Simulation summary

Task: estimate the r2SCAN+U result for CoAs2O6 (P-31m).
Answer: net magnetic moment μ 0.0 μ_B/atom

Measurements on Sb2O3 (Fd-3m) find a density of 5.583 g/cm³ (senarmontite, X-ray density). Measurements on Sb2O3 (phase not stated) find a cohesive energy of 4.0547 eV per atom (0 K).
Q: What does DFT (r2SCAN) give for cubic antimony sesquioxide?
A: The ρ_calc is 5.36 g/cc and the cohesive energy E_c is 4.10 eV per atom.

Task: estimate the HSE06+D3 result for Cd5Zn(OH)S5Cl (Pm).
Answer: volume 22 Å3/atom

Q: What does hybrid DFT (HSE06) give for MgCdSe2 (P-4m2)?
A: The computed E_g (direct) is 2.46 eV and the computed band-gap energy (incl. SOC) is 2.33 eV.

Q: What does r2SCAN+U give for Co4B6O13 (I-43m, cubic)?
A: The bulk modulus B_0 is 197 GPa.

Q: What does DFT (r2SCAN) give for the (001) surface of Cu2CdGeTeS3 (Cm, monoclinic)?
A: The surface energy γ is 0.3 J/m².

Experiment gives MoF6 (Im-3m) a density of 2.88 g/cm³ (body-centred cubic, 278 K).
Q: What does optB86b-vdW give for cubic MoF6 (Im-3m)?
A: The ρ_calc is 2.67 g/cc and the decomposition energy (negative if stable) is 35 meV atom⁻¹.

Experiment gives Pd2Sn (Pnma) a density of 11.08 g/cm³ (paolovite, calculated from cell, X-ray).
Q: What does DFT (r2SCAN) give for Pd2Sn (Pnma, orthorhombic)?
A: The ρ_calc is 10.92 g/cc, the decomposition energy (negative if stable) is -12 meV atom⁻¹, the cohesive energy E_c is 4.35 eV per atom and the DOS at the Fermi level is 0.36 per eV per atom.